DFT results

* Cd2UO5 (space group C2/c): r2SCAN meta-GGA volume 14.6 Å³/atom
* AlLaOSe2 (space group P4/nmm): r2SCAN meta-GGA volume 21.1 Å³/atom
* NbWRuNi5 (space group Pmm2): PET-OMat-S (machine-learned potential) volume 12.6 Å³/atom
* Ru2La3Ge3 (space group C2/m), +1% (010) biaxial strain: PET-OMAD-S (machine-learned potential) volume 22.9 Å³/atom
* ZrPtSe3Te (space group Pm): rev-vdW-DF2 volume 23.9 Å³/atom
* C22H25Br2NO2S2Pb (space group P-1): r2SCAN+D3(BJ) volume 11.4 Å³/atom
* ordered Al0.5Ga0.5N (space group P3m1), P3m1 atomic arrangement with 12% mixed pairs: r2SCAN meta-GGA volume 10.9 Å³/atom
* BiRhSe (space group P2_13), external pressure of 3 GPa: PET-OMat-S (machine-learned potential) volume 21.0 Å³/atom